Computed values

At the r2SCAN+rVV10 with HSE06 band edges level, the marcasite-type CuSe₂ (010)/fluorite CaF₂ (111) interface (remark: this method failed a lab check: a barrier's change between two metals on one substrate) shows an n-type SBH of 4.98 eV and a p-type SBH of 4.52 eV.
According to HSE06, Er₃Si₅(0001)/Si(111), O interstitial at the interface (1.3×10¹⁴ cm⁻²) (remark: another sort of site lies lower; an idealized interface; the same calculation in r2SCAN failed its lab check) has a ΦBn of 0.27 eV and a valence-band Schottky barrier of 0.88 eV.
At the r2SCAN with HSE06 band edges level, the diamond (110)–VN interface (remark: this method failed its lab check) shows an n-type SBH of 4.28 eV and a p-type SBH of 1.02 eV.
According to r2SCAN+rVV10 with HSE06 band edges, monolayer α-In2Se3 (octahedral In down) on Ti(0001) (remark: the sheet didn't stay whole; this method failed a lab check: a barrier's change between two contacts, against spectra) has an n-type SBH of 0.597 eV and a p-type SBH of 0.941 eV.
According to r2SCAN+rVV10 with HSE06 band edges, the cubic ScPt (110)/cubic ZnGa₂O₄ (110) interface (remark: this method failed a lab check: a barrier's change between two metals on one substrate) has an n-type SBH of 0.87 eV and a p-type SBH of 3.55 eV.
At the r2SCAN+rVV10 with HSE06 band edges level, the cubic Co₂MnSi (110)/cubic La₂Hf₂O₇ (110) interface (remark: this method failed a lab check: a barrier's change between two metals on one substrate) shows an n-type SBH of 2.66 eV and a p-type SBH of 3.25 eV.
At the r2SCAN with HSE06 band edges level, CoSn2 on 6H-SiC(0001) (remark: this method failed its lab check) shows an n-type SBH of 1.31 eV and a p-type SBH of 1.60 eV.
According to r2SCAN+rVV10 with HSE06 band edges, the cubic YPd₃ (100)/orthorhombic Cs₂S₃ (110) interface (remark: this method failed a lab check: a barrier's change between two metals on one substrate) has an n-type SBH of 1.70 eV and a p-type SBH of 0.71 eV.
According to r2SCAN with HSE06 band edges, the GaN (0001)–ZrMo₂ interface (remark: this method failed its lab check) has an n-type SBH of 2.04 eV and a p-type SBH of 1.11 eV.
At the r2SCAN+rVV10 with HSE06 band edges level, a Mg (0001)/CaF₂ (111) stack shows an n-type SBH of 2.29 eV.
At the r2SCAN with HSE06 band edges level, the AlGaN₂ (101̄0)–VPd₂ interface (remark: this method failed its lab check) shows an n-type SBH of 1.75 eV and a p-type SBH of 2.44 eV.
At the r2SCAN with HSE06 band edges level, the c-BN (110)–Zr interface (remark: this method failed its lab check) shows an n-type SBH of 4.00 eV and a p-type SBH of 1.78 eV.
According to r2SCAN+rVV10 with HSE06 band edges, P6/mmm LaGa2(10-12) on C2/m Ga2O3(100) (remark: this method failed a lab check: a barrier's change between two metals on one substrate) has an n-type SBH of 0.06 eV and a p-type SBH of 4.11 eV.
At the r2SCAN with HSE06 band edges level, the AlP (001)–ScSn₂ interface (remark: this method failed its lab check) shows an n-type SBH of 0.11 eV and a p-type SBH of 2.15 eV.
At the r2SCAN+rVV10 with HSE06 band edges level, a Pb (001)/Nb₂O₅ (110) stack shows an n-type SBH of 1.03 eV.
At the r2SCAN+rVV10 with HSE06 band edges level, the cubic Ba₃SnO (100)/orthorhombic K₂Se₃ (010) interface (remark: this method failed a lab check: a barrier's change between two metals on one substrate) shows an n-type SBH of 0.77 eV and a p-type SBH of 0.72 eV.